{"formula": "B1 TaC", "xc": "PET-OMat-S (machine-learned potential)", "bulk modulus [GPa]": 323, "measured": "bulk modulus 283 GPa (rock salt, single crystal, from measured single-crystal elastic constants)"}
{"formula": "TaTeSe", "case": "freestanding sheet, on the lattice of MoTeSe", "xc": "r²SCAN+rVV10", "theoretical band gap [eV]": 0.00}
{"formula": "chalcopyrite MgSiP2", "sg": "I-42d, no. 122", "case": "-1.6% uniaxial strain along [001]", "xc": "GGA-PBEsol", "electron effective mass [m_e]": 0.35}
{"formula": "SrPbTi2O6", "sg": "P4/mmm, no. 123", "xc": "r²SCAN", "remark": "doubtful", "electron effective mass [m_e]": 0.67}
{"formula": "YLuSi2O7", "sg": "C2, no. 5", "xc": "r²SCAN", "volume [Å³/atom]": 12.8}
{"formula": "LaScIr4", "sg": "F-43m, no. 216", "xc": "PET-OMat-S (machine-learned potential)", "volume [Å³/atom]": 18.2}
{"formula": "Zr2As3PS12", "sg": "Pm, no. 6", "case": "+0.75% shear strain between [001] and [010]", "xc": "GGA-PBE", "remark": "doubtful", "static dielectric constant": 12.5}
{"formula": "GaAl7As4Sb4", "sg": "Cm, no. 8", "case": "+3% biaxial strain in the (100) plane", "xc": "GGA-PBEsol", "energy relative to the unstrained cell [meV/atom]": 18.52, "mean in-plane stress, positive in tension [GPa]": 3.667}
{"formula": "SnSi5C6", "sg": "P3m1", "case": "-1% uniaxial strain along [0001]", "xc": "GFN1-xTB (tight binding)", "energy relative to the unstrained cell [meV/atom]": 1.422, "uniaxial stress, positive in tension [GPa]": -3.994}
{"formula": "Pd6SiGe2", "sg": "P-6, no. 174", "xc": "PET-OMat-S (machine-learned potential)", "volume [Å³/atom]": 15.1}
{"formula": "CuZn3O4", "sg": "P3m1, no. 156", "xc": "MACE-MPA-0 (machine-learned potential)", "bulk modulus [GPa]": 128}
{"formula": "LaInSb", "sg": "I4_1md, no. 109", "xc": "SevenNet-l3i5 (machine-learned potential)", "volume [Å³/atom]": 32.1}
{"formula": "cubic NaMgF3", "xc": "r²SCAN+D3(BJ)-ATM", "remark": "without LO-TO splitting", "highest zone-center phonon [cm-1]": 572}
{"formula": "PdNiCuAg", "sg": "Cm, no. 8", "xc": "EAM (force field)", "bulk modulus [GPa]": 139}
{"formula": "cubic perovskite SrTiO3", "case": "+1.6% biaxial strain in the (110) plane", "xc": "PET-OMAD-S (machine-learned potential)", "energy relative to the unstrained cell [meV/atom]": 6.551, "mean in-plane stress, positive in tension [GPa]": 5.428}
{"formula": "TiSiC2", "sg": "R3m, no. 160", "xc": "GGA-PBEsol", "hole mass (harmonic mean over directions) [m_e]": 1.381}
{"formula": "BN", "sg": "P-6m2", "xc": "LDA", "lowest optical phonon at the zone centre (negative if imaginary) [cm⁻¹]": 54.04}
{"formula": "CoPt2Cu", "sg": "Pmmm", "xc": "SCAN", "density of states within about 0.2 eV of the Fermi level [states/eV per atom]": 0.571, "mean Fermi velocity [10⁵ m/s]": 4.946, "spin polarisation near the Fermi level [%]": -38.92, "largest spin moment on one atom [μB]": 2.242}
{"formula": "Fe3Mn", "sg": "P4/mmm, no. 123", "xc": "r²SCAN", "magnetic moment [μB/atom]": 2.04}
{"formula": "SnPb3Se3Te", "sg": "P4mm", "xc": "rev-vdW-DF2", "formation energy [eV/atom]": -0.49}
{"formula": "alpha-AlF3", "sg": "R-3c", "xc": "GGA-PBEsol", "lattice constant a [Å]": 4.941, "lattice constant c [Å]": 12.58, "density [g/cm³]": 3.147, "mean distance to the nearest neighbour [Å]": 1.818, "measured": "a = 4.925, c = 12.448 Å (VF3 type), density 3.1 g/cm³ (trigonal)"}
{"formula": "ScAgS2", "sg": "R3m, no. 160", "case": "+4.5% shear strain between [0001] and [11-20]", "xc": "PET-OMAD-S (machine-learned potential)", "energy relative to the unstrained cell [meV/atom]": 1.908, "shear stress [GPa]": 0.636}
{"formula": "ZrSi5N8", "sg": "Pm, no. 6", "case": "-1.5% biaxial strain in the (010) plane", "xc": "GFN1-xTB (tight binding)", "volume [Å³/atom]": 11.8}
{"formula": "SrBaTi2O6", "sg": "P4/mmm, no. 123", "xc": "PBEsol+U", "remark": "doubtful", "hole mass (harmonic mean over directions) [m_e]": 1.119}